Computed values

## alpha-oxygen [C2/m, monoclinic], at 1.5 GPa
LDA results
theoretical band gap: 1.1 eV

## Sr2CuAgP2 [P-6m2]
HSE06 results
theoretical smallest direct gap: 1.070 eV
hole mass (harmonic mean over directions): 0.153 m_e